Task: estimate the HSE06+D3 result for As2S3 (space group P-1) (+1% uniaxial strain along [010]).
Answer: calculated lowest direct band-gap energy E_dir 3.093 eV, strain energy 0.128 meV atom⁻¹ and σ (uniaxial, tension positive) 0.179 GPa
When unstrained As2S3 (phase not stated) is measured, the smallest direct gap is 2.9 eV (single crystal, optical absorption and reflectivity).